r2SCAN meta-GGA run on Ba2Bi3 in Immm, -2% biaxial strain in the (001) plane finished: density of states within about 0.2 eV of the Fermi level = 0.392 states/eV per atom, energy relative to the unstrained cell = 8.494 meV/atom, mean in-plane stress, positive in tension = -1.815 GPa
DFT-LDA run on Zr₄N in Cmmm, #65 finished: density of states within about 0.2 eV of the Fermi level = 0.758 states/eV per atom
LDA (VWN) run on RuCuAl2 in P63mc (remark: doubtful) finished: density of states within about 0.2 eV of the Fermi level = 0.448 states/eV per atom
HSE06 hybrid DFT run on Sc₄As₃S in Cmmm, #65, biaxially strained by -1% in the (001) plane finished: density of states within about 0.2 eV of the Fermi level = 0.202 states/eV per atom, energy relative to the unstrained cell = 2.536 meV/atom, mean in-plane stress, positive in tension = -2.093 GPa
DFT (PBEsol) run on Sr₂MnO₂Cl₂ in I4/mmm, #139, +1.6% strain applied along the [001] axis finished: density of states within about 0.2 eV of the Fermi level = 0.322 states/eV per atom, spin polarisation near the Fermi level = -71.46 %, largest spin moment on one atom = 3.474 μB, energy relative to the unstrained cell = 0.810 meV/atom, uniaxial stress, positive in tension = 0.898 GPa
optB88-vdW run on Lu₂Rh₂Sb in Immm, #71 finished: density of states within about 0.2 eV of the Fermi level = 0.419 states/eV per atom
TPSS run on AlB2-type yttrium disilicide, [0001], [11̄00] shear strain component = +3.6% finished: density of states within about 0.2 eV of the Fermi level = 0.568 states/eV per atom, mean Fermi velocity = 7.166 10⁵ m/s
HSE06 hybrid DFT run on Ti₃NbCu₂ in P4/mmm, #123, cell parameters taken from Ti₃NbPd₂ finished: density of states within about 0.2 eV of the Fermi level = 0.718 states/eV per atom, spin polarisation near the Fermi level = -9.34 %, largest spin moment on one atom = 1.243 μB
vdW-DF run on ordered Cd₀.₇₅Zn₀.₂₅O in I4/mmm, #139 finished: density of states within about 0.2 eV of the Fermi level = 0.143 states/eV per atom
DFT (PBEsol) run on ordered Sn₀.₆Si₀.₄ in Imm2, #44 finished: density of states within about 0.2 eV of the Fermi level = 0.077 states/eV per atom, shear modulus (Hill average) = 31.26 GPa, Young's modulus (Hill average) = 79.02 GPa, Poisson's ratio (Hill average) = 0.264, Vickers hardness (empirical estimate) = 4.720 GPa, longitudinal speed of sound in a polycrystal = 4.489 km/s
WC run on Zn3Ru in P63/mmc finished: density of states within about 0.2 eV of the Fermi level = 0.417 states/eV per atom
DFT-LDA run on PdNiO2 in R-3m, +1% biaxial strain in the (0001) plane, other dimensions held finished: density of states within about 0.2 eV of the Fermi level = 0.618 states/eV per atom, mean Fermi velocity = 3.118 10⁵ m/s, energy relative to the unstrained cell = 2.451 meV/atom, mean in-plane stress, positive in tension = 4.253 GPa
sX-LDA run on MgTi2Zr in P4mm finished: density of states within about 0.2 eV of the Fermi level = 0.653 states/eV per atom
r2SCAN meta-GGA run on TiCoAl in I4mm, -1.5% uniaxial strain along [001], other dimensions held finished: density of states within about 0.2 eV of the Fermi level = 0.920 states/eV per atom, mean Fermi velocity = 2.198 10⁵ m/s, Drude plasma energy (mean over directions) = 3.370 eV, Drude plasma energy (in the basal plane) = 3.270 eV, Drude plasma energy (along c) = 3.562 eV, resistivity times mean free path, ρλ (mean over directions) = 12.85 10⁻¹⁶ Ω m²
r2SCAN meta-GGA run on CoAl₅ in P4/mmm, #123 finished: density of states within about 0.2 eV of the Fermi level = 0.372 states/eV per atom, Drude plasma energy (mean over directions) = 6.622 eV, Drude plasma energy (in the basal plane) = 7.126 eV, Drude plasma energy (along c) = 5.477 eV, resistivity times mean free path, ρλ (mean over directions) = 9.909 10⁻¹⁶ Ω m², resistivity times mean free path, ρλ (in the basal plane) = 8.780 10⁻¹⁶ Ω m²
SOGGA run on LaAg₃Al₂ in Cmmm, #65 finished: density of states within about 0.2 eV of the Fermi level = 0.433 states/eV per atom